Computed values

| compound | symmetry | system | method | remark | result |
|---|---|---|---|---|---|
| MgHg2Se2Te | Imm2 | - | r²SCAN | - | calculated smallest direct gap 0.419 eV |
| S<sub>3</sub>Se<sub>2</sub>Zn<sub>5</sub> | R-3m, no. 166 | - | r²SCAN | without LO-TO splitting | top optical phonon 293 cm⁻¹ |
| CHf<sub>4</sub>O | P2/m, no. 10 | - | MS0 | - | energy of formation -1.2 eV per atom |
| Fe<sub>3</sub>MoSi<sub>2</sub> | P4/mmm, no. 123 | - | MACE-MPA-0 (machine-learned potential) | without LO-TO splitting | top optical phonon 319 cm⁻¹ |
| ZrIrCuIn | F-43m | - | r²SCAN | - | volume 17 Å³ per atom |
| GeNi<sub>8</sub>Sn | C2/m, no. 12 | in the Pd<sub>8</sub>SnGe lattice | HSE03 | - | density of states within about 0.2 eV of the Fermi level 0.419 states/eV per atom; spin polarisation near the Fermi level -17.35 %; largest spin moment on one atom 1.016 μB |
| CSi<sub>3</sub> | P-3m1, no. 164 | uniaxial strain ∥ [11-20]: +2% | r²SCAN | - | density of states within about 0.2 eV of the Fermi level 0.143 states/eV per atom; energy relative to the unstrained cell 3.088 meV/atom; uniaxial stress, positive in tension 3.437 GPa |
| Au<sub>2</sub>Hf | I4/mmm, no. 139 | - | PET-OMat-S (machine-learned potential) | without LO-TO splitting | top optical phonon 141 cm⁻¹ |
| Al<sub>5</sub>NbPtTi | Pmm2, no. 25 | - | HSE | - | density of states within about 0.2 eV of the Fermi level 0.357 states/eV per atom |
| Sr2EuAl | P4mm | - | HISS | - | bulk modulus 17 GPa |
| NaHS (sodium hydrosulfide) | I4/m, no. 87 | (001) plane strained biaxially by -2.4% | evGW0@r2SCAN | - | calculated smallest direct gap 5.310 eV |
| KLaSeTe | R3m | - | HSE | - | mean electron mass 0.55 electron masses |
| SiO<sub>2</sub> (silica) | Ima2, no. 46 | - | GGA-PBEsol | - | lowest optical phonon at the zone centre (negative if imaginary) 74.28 cm⁻¹ |
| YCoIn5 | P4/mmm | - | AM05 | - | calculated band gap 0.0 eV |
| Ba3SrO4 | Cmmm | - | HSE | - | energy of formation -2.6 eV per atom |
| ScV<sub>4</sub>W | F-43m, no. 216 | - | r²SCAN | - | energy of formation 0.1 eV per atom |